DFT results

crystal, symmetry, system, theory, remark, avg. transverse strain εT [%]
zirconium(IV) oxide, No. 137, +3% [110] uniaxial strain, PBEsol, -, -0.529
W6AlSiC4, P-6m2, -1% uniaxial strain along [1-100], PBEsol, -, 0.328
tetragonal chromium monoboride, -, -1% [100] uniaxial strain, PBEsol, doubtful, 0.235
LuFe6Ge3Si3, P-6m2, +1.6% uniaxial strain along [0001], PBEsol, -, -0.324
Sb2 Se2 Te1, No. 166, -0.5% [1-100] uniaxial strain, PBE+D3(BJ), -, 0.168
w-boron nitride, -, -1.2% [1-100] uniaxial strain, PBE, -, 0.115
N5 Nb4 Ta1, No. 187, +2% [11-20] uniaxial strain, r2SCAN, -, -0.436
C5 Si3 Ta2, No. 156, +1.5% [0001] uniaxial strain, PBE, -, -0.347